At the r2SCAN meta-GGA level, Al1 Bi1 O6 Sr2 [#225] shows an a-axis length of 7.954 angstrom, a D_calc of 6.695 g/cm3, an average nearest-neighbor distance of 2.104 angstrom, a smallest first-neighbour distance of aluminum of 1.906 angstrom and a largest Al–ligand distance in the first coordination shell of 1.906 angstrom.

At the HSE06@PBE level, Al2 As1 P1 [#160] (biaxial ε∥ = +1.2%, (0001) plane) shows a calculated lowest direct bandgap of 2.832 eV.